Compound & Space group & Case & Method & Remark & Result \\
\hline
amorphous oxide with a metal composition of In:Ga:Zn = 3:1:2 & - & In atom (neighbours O at 2.10, 2.12, 2.17 and 2.33 Å; H at 1.85 Å; nearest metal In at 3.04 Å; 1.85 Å from the defect) at an O vacancy holding one H (charge +1; as H on metal; the missing O was bonded to 1 In and 3 Zn; nearest metals Zn at 2.0 Å, In at 2.1 Å, Zn at 2.4 Å, Zn at 2.5 Å and Zn at 3.4 Å) & r2SCAN ΔSCF & not checked against measurements; a learned potential made the glass; without the cell's charged background, about 0.2 eV higher per unit of positive charge & In 3d core-level binding energy shift relative to the In average in the defect-free film 0.22 eV \\
gaseous MoClBr3⁻ & - & quartet, anion of: tribromochloromolybdenum & r2SCAN-D4//ωB97X-D3(BJ) & the doublet is spin-contaminated, so the true gap may differ much & doublet–quartet electronic energy gap (ED − EQ) 0.51 eV \\
hafnium orthosilicate & I4₁/amd & zirconium replacing hafnium & DD-RSH-CAM & this charge state isn't settled & nearest-neighbor Zr-O distance (charge state +2) 2.02 Å; displacement of Zr from the lattice site in charge state +2 0.23 Å; nearest-neighbor Zr-O distance (charge state +1) 2.08 Å; displacement of Zr from the lattice site in charge state +1 0.10 Å; nearest-neighbor Zr-O distance (charge state 0) 2.13 Å; displacement of Zr from the lattice site in charge state 0 0.00 Å \\
transition state of the gas-phase oxidative addition Pt(CH3)2(cod) + H2 → PtH2(CH3)2(cod) & - & singlet path; cod: 1,5-cyclooctadiene & ωB97X-D3(BJ) & - & imaginary-mode wavenumber (magnitude) 711 cm⁻¹; total Hirshfeld charge of the reactant 1 fragment 0.02 e \\
monoclinic zirconium oxide & P2₁/c & cobalt replacing zirconium, overall spin moment 5 μB when the defect charge is 0, 4 μB when it is -1 & HISS & the host also self-traps holes; such barriers missed their lab check, and real ones can be far lower & classical barrier to hole trapping by the defect in charge state -1, from configuration-coordinate curves 0.00 eV; nonradiative hole capture barrier in the Marcus approximation, charge state -1 before capture 0.00 eV \\
gas-phase dissociation Y(tBu)Cl2⁺ → Y(tBu)Cl + Cl⁺ & - & - & ωB97M-V//ωB97X-D3(BJ) & not checked against measurements & D(0 K) 11.16 eV \\
dried amorphous SiO2, with strained, exposed Si and 1.4 free OH per nm² & - & C atom (bonded to 3 H and C) of intact adsorbed acetic acid, coverage 0.69 per nm² & PBEsol ΔSCF on r2SCAN+rVV10 geometries & not checked against measurements; one small patch, and a learned potential made the glass; the surface is metastable, as it has a lower form; at best metastable, as a reacted form is lower & C 1s binding energy minus that of C bonded to 3 H and C in gaseous AcOH 0.75 eV \\
titanium trialuminide & I4/mmm & carbon interstitial, C at its preferred site, with 4 Al and 2 Ti in its coordination shell & r2SCAN & - & energy quantum of the softest of the three localised carbon vibrations with the host held fixed 53 meV; intermediate ħω of the three localized C modes in a rigid host lattice 85 meV; highest of the three localised-mode energies of carbon (frozen host) 87 meV \\
gaseous GeH2I2 & - & name: diiodogermane & ωB97M-V//ωB97X-D3(BJ) & - & I 5p contribution to the orbital occupied by the extra electron at the optimized anion geometry 45 %; Ge 4p contribution to the orbital occupied by the extra electron at the optimized anion geometry 29 %; Ge 4s contribution to the orbital occupied by the extra electron at the optimized anion geometry 18 %; H 1s contribution to the orbital occupied by the extra electron at the optimized anion geometry 4 %; RMS orbital radius of the additional electron in the relaxed negative ion 2.6 Å \\
3C-gallium(III) phosphide & - & phosphorus–gallium divacancy, charge -3, spin 1/2, about Cs symmetry, nucleus: Ga with 4 P at 2.35 to 2.37 Å, 3.98 Å from the atom with the most spin & PBEsol on HSE06 geometries & the isotropic part lacks core polarization & ⁶⁹Ga isotropic hyperfine coupling 137 MHz; axial hyperfine coupling constant b of ⁶⁹Ga (with A∥ = a + 2b) 5.00 MHz \\
2H-molybdenum(IV) selenide & - & boron replacing molybdenum, under the most favourable growth conditions for the dopant, Δμ_B = -0.44 eV and Δμ_Mo = -2.2 eV relative to the elemental phases & r2SCAN+rVV10 with HSE06 band edges & a lower state may be missing; not checked against measurements & defect formation energy at the valence band maximum (q = 0) 3.19 eV; defect formation energy at the valence band maximum (q = -1) 3.80 eV; formation energy for EF in the middle of the band gap 3.11 eV \\
the gas-phase reaction Ru(CH2CHCH2)2(cod) → Ru(CH2CHCH2)2 + cod & - & cod: 1,5-cyclooctadiene & rev-vdW-DF2//PBE0-D3(BJ) & not checked against measurements; a ground state's spin is unsure & reaction enthalpy at 298 K 242.4 kJ/mol \\
amorphous InGaZnO₄ & - & Ga atom (with a share of the trapped electrons; neighbours O at 1.84, 1.88 and 1.98 Å; nearest metal In at 2.65 Å; 2.17 Å from the defect) at an O vacancy holding one H (charge -1; as H on metal; the missing O was bonded to 3 In and 1 Ga; nearest metals Ga at 2.0 Å, Ga at 2.2 Å, In at 2.3 Å, In at 2.3 Å and In at 2.9 Å) & r2SCAN ΔSCF & not checked against measurements; a learned potential made the glass; metals trap two of the electrons, and in HSE06 such forms are almost never as stable as charge +1; includes a lasting rearrangement of the glass; without the cell's charged background, about 0.2 eV higher per unit of positive charge & Ga 2p core-level binding energy shift relative to the Ga average in the defect-free film -0.01 eV \\
gas-phase reaction CF3I → CF3 + I & - & - & a collision-limit estimate on PBE0-D3(BJ) & not checked against measurements & log10 of the upper limit to the high-pressure-limit rate constant (s⁻¹) at 200 °C -6.5; log10 of the upper limit to the high-pressure-limit rate constant (s⁻¹) at 300 °C -2.5; log10 of the upper limit to the high-pressure-limit rate constant (s⁻¹) at 400 °C 0.4 \\
N on O's site in amorphous Ga-Zn oxide (Ga:Zn = 2:1) & - & at an O site originally bonded to Ga at 1.84 Å, Ga at 1.88 Å, Zn at 1.96 Å & DD-PBE0 & a learned potential made the glass; not checked against measurements, and a related check on crystals missed; one site in one model & charge-state transition level (+/−) under the CBM 2.19 eV; charge-state transition level (+/−) referenced to the VBM 2.04 eV \\
the gas-phase reaction Ga(SiH3)3 → Ga(SiH3)2 + SiH3 & - & - & PBE0-D3(BJ) & - & d_reactant(Ga-Si), leaving ligand 2.408 Å; cumulative Wiberg-Mayer bond order of the leaving ligand to the remaining fragment 0.98; k_rel (relaxed force constant) of the bond undergoing dissociation 130 N/m; Q_Bader(L), L = leaving ligand, reactant geometry -0.11 e; De to unrelaxed fragments 279 kJ/mol \\
isolated neutral He–Sc atom pair & - & projectile: Sc, target: He at rest, energy: lab frame, scattering: classical, potential: repulsive part, state: lowest found & scalar-relativistic r2SCAN & not checked against measurements & −(1/N)(dE/dx)_n at E = 1223 eV 235 eV Å²; −(1/N)(dE/dx)_n at E = 3670 eV 319 eV Å²; −(1/N)(dE/dx)_n at E = 12232 eV 388 eV Å²; −(1/N)(dE/dx)_n at E = 36695 eV 356 eV Å² \\
fcc calcium metal & Fm-3m & geometry optimized at the r²SCAN level & PBEsol & - & G/A (ballistic) across (001) 0.645 ×10¹⁵ S/m²; G/A (ballistic) across (110) 0.590 ×10¹⁵ S/m²; G/A (ballistic) across (111) 0.586 ×10¹⁵ S/m² \\
(001) face of bare monoclinic WO₃ & - & ordered monolayer of the carboxylic acid C5H10O2 (R-COOH → RCOO* + H*, R = butyl, H* on a surface anion) & BEEF-vdW on rev-vdW-DF2 geometries & this kind of calculation missed its lab check; at one density or more, protons moved, so the layer isn't quite the equation's product & surface density that minimises the energy per molecule, of the two values 1.84 and 3.69 1.84 molecules/nm² \\
a-HfO₂ (6.7 OH/nm²) & - & reaction O-H* + HfI4 → O-HfI3* + HI at a full inhibitor layer of aniline (bound by aniline + OH* → C6H6N* + H2O; 4.2 per nm²), less one molecule per cell,, in-plane cell area 1.19 nm² & ωB97M-V//r2SCAN+rVV10 & not checked against measurements; one patch of a glass that a learned potential made & apparent barrier (transition state vs. separated reactants) -0.19 eV; activation energy from the adsorbed state 0.72 eV; inhibitor-induced shift in transition-state energy (inhibited minus uninhibited surface, each at its best site) 2.07 eV; reaction energy from the separated reactants to the adsorbed products -0.95 eV; reaction energy between isolated reactants and isolated products -1.57 eV \\
first TS on the Si–Ge cleavage pathway for F⁻ attack on the SiGe model cluster Si(GeH₃)₂(OH)-GeH₃ in aqueous solution & - & 3 further explicit waters, etchant at 1 mol/L, associative path; at this point: Si-F forms & ωB97M-V/SMD//B3LYP-D4 & - & Wiberg bond index (WBI) for the Si-Ge bond to the departing group 0.92; IAO atomic charge at the Si centre 0.78 e; leaving Ge atom charge (IAO) 0.18 e; Wiberg index for the partially formed Si-F bond 0.19 \\
4H-carborundum & - & titanium replacing silicon, 4H polytype, charge -1, spin 1/2, on the quasi-cubic site of Si, about C1 symmetry, nucleus: Si with 4 C at 1.84 to 1.91 Å, 3.02 Å from the atom with the most spin & r2SCAN on HSE06 geometries & not fully relaxed; sensitive to the k-mesh; rough, as it's sensitive to the k-mesh; the isotropic part lacks core polarization & ²⁹Si Fermi contact term -51.8 MHz; axial spin-dipolar term b of the ²⁹Si A-tensor (A∥ = a_iso + 2b) -1.03 MHz \\
ZnRh & Pm-3m & geometry optimized at the r²SCAN level & HSE06 + Boltzmann transport with a constant mean free path & not checked against measurements & orbital contribution to the transverse MR ratio (3-axis avg., B·λ = 100 T·nm) 0.30 %; orbital contribution to the transverse MR ratio (3-axis avg., B·λ = 1000 T·nm) 12 %; longitudinal orbital magnetoresistance Δρ/ρ at Bℓ = 100 T nm, averaged over three axes 0.091 %; longitudinal orbital magnetoresistance Δρ/ρ at Bℓ = 1000 T nm, averaged over three axes 2.2 % \\
one Ru atom on free-standing monolayer 1T-PtSe2 with one Pt vacancy & - & at the transition state for passing through & r2SCAN+rVV10 & - & deformation energy of the sheet 1.55 eV \\
gaseous MoCl5(SMe2) & - & name: pentachloro(dimethyl sulfide)molybdenum & ωB97M-V//ωB97X-D3(BJ) & - & Mo 4d character of the vertically ionized orbital 60 %; Cl 3p character of the vertically ionized orbital 37 %; root-mean-square orbital radius r_rms of the electron removed by vertical ionization 1.7 Å \\
gaseous MgCp & - & name: (cyclopentadienyl)magnesium & ωB97X-D3(BJ) & - & ZPE 2.290 eV \\
ruthenium monosilicide & Pm-3m & (111)-oriented surface, outer planes as cut: Ru/Si/Ru/Si at depths of 0.0/0.8/1.7/2.5 Å & RPBE//rev-vdW-DF2 & not checked against measurements & surface formation energy (at mid-range chemical potentials) 1.88 J/m2 \\
dissociative ionization of gaseous In(OAc)₂ to In(OAc)⁺ + OAc + 2e⁻ by electron impact & - & - & ωB97M-V//ωB97X-D3(BJ) & not checked against measurements & thermochemical reaction threshold ΔE(0 K) 10.98 eV \\
Cu3Au-type Ir₃Sc & - & geometry optimized at the r²SCAN level & r2SCAN + spin-orbit coupling & - & ⟨vF⟩ 4.39 ×10⁵ m/s \\
otherwise bare Si(001)-2×1 with one Ga atom paired with the first atom in its dimer & - & reaction H* + H* → H2(g) (recombinative desorption) at neighbouring atoms of two dimers in one row (Si-H and Si-H), in-plane supercell area 2.36 nm² & HSE06-D3(BJ)//r2SCAN+rVV10 & r2SCAN+rVV10 missed its lab check on barriers; a bare dimer is flat rather than buckled in some state & activation energy 2.22 eV; ΔE‡_rev (adsorbed products) 0.09 eV \\
the gas-phase reaction TiCpH(OMe)2 → TiCp(OMe) + MeOH & - & - & CCSD(T)//PBE0-D3(BJ) & not checked against measurements; the saddle lies below the separated products; the products need a change of spin & single-step enthalpy barrier at 298 K 220.7 kJ/mol \\
the gas-phase dissociative ionization e⁻ + C2H5F → CH3CHF + H⁺ + 2 e⁻ & - & parent molecule: fluoroethane & ωB97M-V//ωB97X-D3(BJ) & - & thermochemical reaction threshold ΔE(0 K) 17.63 eV \\